Simulation summary

Calculations on interstitial O in amorphous Ga-Zn oxide (Ga:Zn = 2:1) (at a site where it rests at charge 0 as a peroxide ion, with O bonded to Ga at 1.95 Å, Zn at 2.03 Å, Ga at 2.03 Å, and O bonded to Ga at 1.99 Å, Zn at 2.22 Å) with DD-PBE0 (remark: a learned potential made the glass; not checked against measurements, and a related check on crystals missed; a single hole may be bound too weakly; one site in one model; includes a lasting rearrangement of the glass; a lower form of another sort isn't counted) yield a transition level below conduction band (-1/-2) of 3.05 eV and a transition level above valence band (-1/-2) of 1.45 eV.
With r2SCAN, we obtain for an undercoordinated Ge site (one dangling bond, three bonds to Ge) occupied by P instead of Ge near the interface between a film of HfO2 and its Ge(001) substrate (at a depth of 0.6 Å in Ge, measured from interface 2 between its lower (001) face and HfO2) (remark: one site in one model; includes a wider rearrangement of the stack; not checked against measurements) a passivation reaction energy (negative if exothermic) exchanging atoms with black P and Ge (Fermi level at mid-gap of Ge) of -0.56 eV.